LDA predicts that rhombohedral GeCr2SiSe6 [R3] has a net spin moment of 0.6 μB per atom.